| crystal | symmetry | case | functional | remark | result |
|---|---|---|---|---|---|
| PdGdSb₂ | P4/nmm, #129 | (101) slab, d_slab = 8.0 Å | DFT-PBEsol | - | vacuum work function 4.44 eV |
| Ta8Rh | I4/mmm | - | EV93 | - | density of states within about 0.2 eV of the Fermi energy 0.903 states/eV per atom |
| AgSbH6 | Fm-3m | - | DFT-PBEsol | - | formation energy per atom 0.36 eV atom⁻¹ |
| VCoNi2Si5 | Imm2 | (010) surface, 3.8 Å film | TM | - | ionisation energy 4.53 eV |
| MoAl2 | Cmcm | (001) surface, 5.5 Å film | DFT (LDA) | doubtful: it includes the strain energy of another functional's geometry | surface energy γ 2.52 J/m2 |
| SnPt₂U | P6₃/mmc, #194 | (112̄0) slab, d_slab = 6.2 Å | MACE-MPA-0 (machine-learned potential) | - | surface energy γ 1.09 J/m2 |
| CoFePI | Pmm2, #25 | sheet, 1 layer thick | rev-vdW-DF2 | doubtful | vacuum work function 3.28 eV |
| RbSb₂ | C2/m, #12 | (110) slab, d_slab = 8.0 Å | DFT-r2SCAN | - | ionisation energy 3.31 eV |
| RhZrMg | Pnma, #62 | Ir on the Rh site, 1-in-8 replacement | DFT-PBEsol | - | substitution energy -0.23 eV |
| Sr₂Si | Pnma, #62 | (110) slab, d_slab = 4.3 Å | PET-OMAD-S (machine-learned potential) | - | surface energy γ 0.46 J/m2 |
| Mg4In2N | I41/amd | (110) surface, 4.6 Å film | HISS | doubtful: it includes the strain energy of another functional's geometry | surface energy γ 0.97 J/m2 |
| Ir₃CoLa₂ | R3̄m, #166 | - | r²SCAN+rVV10 | - | theoretical energy band gap 0.00 eV |